1. Fr2CuBrCl6 [I4/mmm, tetragonal]: r²SCAN+rVV10 hole eff. mass (ab plane) 0.79 m_0, hole effective mass along the c axis 6.4 m_0